DFT results

r2SCAN meta-GGA run on Sn2S3Te in Ima2, neutral sulfur vacancy (VS) (site 2 of 2), 24 atoms per supercell, pure elements as reference finished: formation energy E_f = 1.49 eV
PET-MAD-S 1.6+D3(BJ) (machine-learned potential) run on TaNbP2 in Cm, neutral tantalum self-interstitial (Ta_i), 24 atoms per supercell, pure elements as reference finished: formation energy E_f = 6.25 eV
DFT (PBEsol) run on Al4PSbAs2 in I-4, neutral arsenic vacancy (VAs) (site 1 of 2), 32 atoms per supercell, pure elements as reference finished: formation energy E_f = 3.60 eV
r2SCAN meta-GGA run on WSeTe, neutral selenium vacancy (VSe) in a sheet, 36 atoms per supercell, pure elements as reference (remark: doubtful: it includes the strain energy of another functional's geometry) finished: formation energy E_f = 2.83 eV